DFT results

According to HSE06-D3(BJ)//r2SCAN+rVV10, the etch step (*O)3SiF + ClF3(g) → (*O)2SiF2 + *OClF2 (ClF3 breaking the Si-O back bond) on fluorine-covered α-cristobalite SiO₂(101) at 4.9 F atoms/nm² (1.63 nm² slab model) has a calculated E_gap (thin slab, incl. surface states, products adsorbed) of 4.96 eV.